First-principles data

| crystal | symmetry | system | theory | result |
|---|---|---|---|---|
| Ti<sub>3</sub>BeB<sub>5</sub> | Imma, no. 74 | - | r2SCAN meta-GGA | shear modulus 229 GPa; Young's modulus 514 GPa |
| Mn<sub>2</sub>NiBe(3 1 2) surface | P4/nmm, no. 129 | - | r2SCAN meta-GGA | surface energy 2.09 J/m² |
| B<sub>3</sub>O<sub>3</sub>N | R32, no. 155 | - | r²SCAN, Reuss's bound at 300 K | Reuss bulk modulus at 300 K by r2SCAN 33.1 GPa |
| Zr<sub>4</sub>C<sub>3</sub>Cl<sub>2</sub> | P-3m1, no. 164 | - | r2SCAN meta-GGA | density 5.33 g/cm³; energy above competing phases 11 meV/atom; cohesive energy 6.75 eV/atom; states at Fermi level 0.16 per eV per atom |
| Rb<sub>9</sub>In<sub>4</sub>As<sub>7</sub> | P-1, no. 2 | temperature: 300 | r2SCAN meta-GGA | lattice thermal conductivity in its best direction at 300 K by the Boltzmann equation in r2SCAN 0.37 W/(m K); mean lattice thermal conductivity with one isotope of each element at 300 K by the Boltzmann equation in r2SCAN 0.33 W/(m K); share of the heat-carrying phonons' scattering that is by four-phonon collisions at 300 K by the Boltzmann equation in r2SCAN 18.6 %; free path beyond which half of the heat is carried at 300 K by the Boltzmann equation in r2SCAN 10.2 nm; lattice thermal conductivity along a at 300 K by the Boltzmann equation in r2SCAN 0.35 W/(m K); lattice thermal conductivity along b at 300 K by the Boltzmann equation in r2SCAN 0.29 W/(m K) |
| Cs2SmReN4 | Pc | - | r2SCAN meta-GGA | energy of formation -0.79 eV per atom |
| BaCaTiO<sub>4</sub> | P2<sub>1</sub>/c, no. 14 | - | r2SCAN meta-GGA | density 4.27 g/cm³; energy above competing phases 69 meV/atom; cohesive energy 6.17 eV/atom |
| Te8S | C2 | temperature: 600, bands: hse06, carriers: holes, doping: 19 | phonons at Γ and the response to a field (r²SCAN) | static permittivity, as AMSET was given it 22.0; polar phonon's effective energy 12 meV |
| GdMnCu4 | F-43m | (111) surface | r2SCAN meta-GGA | surface energy 1.44 J/m² |
| NaAgGaAlO4 | P3m1 | - | r²SCAN+rVV10 | bulk modulus 157 GPa |
| Si<sub>2</sub>BP | I-42d, no. 122 | - | r2SCAN meta-GGA | net moment 0.00 μB per atom |
| YGaAlSi | Cmcm, no. 63 | - | r2SCAN meta-GGA | energy of formation -0.48 eV per atom |